Simulation summary

| Formula | Symmetry | System | Functional | Remark | Result |
|---|---|---|---|---|---|
| TaHf2W3 | P4/mmm | - | PBEsol | - | density of electronic states g(E) within roughly 0.2 eV on either side of the Fermi level 1.263 states/eV per atom; G_Hill 65.78 GPa; VRH-averaged elastic modulus E 178.3 GPa; C11 284.6 GPa; C12 172.4 GPa; C13 164.6 GPa |
| Ga3InPSb3 | P3m1, #156 | - | PET-OMat-S (machine-learned potential) | without LO-TO splitting | maximum zone-center phonon frequency (no LO-TO splitting) 317 cm^-1 |
| MoAs2 (molybdenum diarsenide) | P6_3/mmc, #194 | on the lattice of CrAs2 | MACE-MPA-0 (machine-learned potential) | doubtful: it relaxed to a cell whose proportions differ from the given one's by over 8%; without LO-TO splitting | maximum zone-center phonon frequency (no LO-TO splitting) 402 cm^-1 |
| MoRu3Cu2 | P4/mmm | - | PET-MAD-S 1.6 (machine-learned potential) | - | G_Hill 72.57 GPa; VRH-averaged elastic modulus E 195.5 GPa; C11 278.5 GPa; C12 164.2 GPa; C13 193.4 GPa; C33 254.5 GPa |
| AuCs2As | Cmcm, #63 | +1.5% biaxial strain in the (001) plane, other dimensions held | mBJ | - | computed band gap 1.5 eV |
| WNb4 | P-1, #2 | - | PET-OMat-S (machine-learned potential) | - | ω_max(Γ) of the simulation cell 211.2 cm^-1 |
| ZnMgCdTe3 | Cc, #9 | - | r2SCAN | - | average ε∞ 6.616; n_avg (long-wavelength limit, mean over directions) 2.572 |
| CoBaAsO6 | P312, #149 | on the lattice of BaRhAsO6 | PBEsol | - | magnetic moment per atom 0.2 Bohr magnetons per atom |
| Zn5AgNi | P4/mmm, #123 | - | MACE-MPA-0 (machine-learned potential) | - | lowest Γ-point phonon frequency excluding acoustic modes (imaginary reported as negative) 60.97 cm^-1 |
| D1a Ni4W | - | - | PBEsol | - | C33 348.9 GPa; C44 156.8 GPa; ω_max(Γ) of the simulation cell 285.5 cm^-1; VRH Poisson's ratio 0.321; polycrystalline longitudinal elastic wave velocity vl 5.746 km s⁻¹; shear sound speed (polycrystalline) 2.948 km s⁻¹ |
| SnZn2CuCa | Fmm2, #42 | - | rev-vdW-DF2 | - | computed band gap 0.0 eV |
| MgNb2O6 | C2/m | - | MACE-MPA-0 (machine-learned potential) | - | G_Hill 43.23 GPa; VRH-averaged elastic modulus E 113.5 GPa; energy relative to the Pbcn phase 49.11 meV per atom; VRH Poisson's ratio 0.313; polycrystalline longitudinal elastic wave velocity vl 6.043 km s⁻¹; shear sound speed (polycrystalline) 3.153 km s⁻¹ |
| ScSiTe3 | P-31m, #162 | - | SCAN+rVV10 | - | cell volume per atom 31 Å³ per atom |
| Al3Ir3Zr2HfMg3 | Imm2, #44 | - | LDA | doubtful: it includes the strain energy of another functional's geometry | enthalpy of formation -0.6 eV/atom |
| NiFeP | P-62m, #189 | +5.4% shear strain between [11-20] and [0001] | SevenNet-l3i5 (machine-learned potential) | - | energy relative to the unstrained structure 7.125 meV per atom; σ_shear 3.909 GPa |
| Ag2PtZr | Cmcm, #63 | - | MACE-MPA-0 (machine-learned potential) | - | lowest Γ-point phonon frequency excluding acoustic modes (imaginary reported as negative) 29.79 cm^-1 |
| TiRu5Al4 | P4/mmm | - | PBEsol | - | K0 222 GPa |
| AlW | Fd-3m, #227 | - | PBEsol | without LO-TO splitting | maximum zone-center phonon frequency (no LO-TO splitting) 353 cm^-1 |
| NaIH6 | R-3m | - | vdW-DF-C09 | - | cell volume per atom 19 Å³ per atom |
| VTa5 | P4/mmm, #123 | +1.5% uniaxial strain along [110] | PET-OMat-S (machine-learned potential) | - | energy relative to the unstrained structure 1.109 meV per atom; axial stress under uniaxial loading (tensile positive) 1.394 GPa |
| Bi2S2Se | Immm, #71 | - | PET-OMAD-S (machine-learned potential) | - | G_Hill 15.33 GPa; VRH-averaged elastic modulus E 40.89 GPa; VRH Poisson's ratio 0.334; polycrystalline longitudinal elastic wave velocity vl 3.108 km s⁻¹; shear sound speed (polycrystalline) 1.553 km s⁻¹; elastic-constant Debye temperature TD 168.2 K |
| CsI2 | C2/m, #12 | +4.5% shear strain between [010] and [100] | r2SCAN | without LO-TO splitting | maximum zone-center phonon frequency (no LO-TO splitting) 155 cm^-1 |
| SnSrS2 | Cm, #8 | - | HSE06 | - | ⟨dNN⟩ (S site, 6-fold coordination) 3.006 Å |
| Cu3V2 | I4/mmm, #139 | on the lattice of V2Co3 | PBEsol | - | density of electronic states g(E) within roughly 0.2 eV on either side of the Fermi level 0.874 states/eV per atom |